DFT results

We ran PBE0+D4 on In4Te2SeS (Pm) and found that its calculated smallest direct gap is 1.597 eV.